| Crystal | Symmetry | Theory | Remark | Result |
|---|---|---|---|---|
| orthorhombic silver lead iodide AgPbI3 | Cmcm | AM05 | - | formation energy per atom -0.61 eV per atom |
| Zr2GeC MAX phase | - | DFT-PBEsol | - | formation energy per atom -0.91 eV per atom |
| wurtz-stannite Ag2HgGeS4 | Pmn21 | MACE-MPA-0 (machine-learned potential) | - | bulk modulus B0 50 GPa |
| orthorhombic Ca2PtCuAl4 intermetallic | Amm2 | HSEsol | - | volume per atom 19.1 A^3/atom |
| Sc5PdSi4 | P4/mmm | DFT-PBEsol | - | volume per atom 17.3 A^3/atom |
| tetragonal MnFe2PdPt2 intermetallic | P4mm | DFT (LDA) | not the ground state | total magnetic moment per atom 1.77 μB per atom |
| monoclinic ordered Zn2SnTe1.5Se1.5 | C2/m | DFT-r2SCAN | - | volumetric mass density 5.759 g/cm³; average nearest-neighbor distance 2.672 Å; lattice parameter a 21.21 Å; unit-cell parameter b 4.097 Å; cell length c 7.602 Å; β angle of the conventional unit cell 102.5 deg |
| monoclinic magnesium palladium bismuth arsenide Mg6Pd8BiAs | P2/m | DFT-r2SCAN | - | mean bond length between the Bi site and its 8 nearest neighbours 2.870 Å |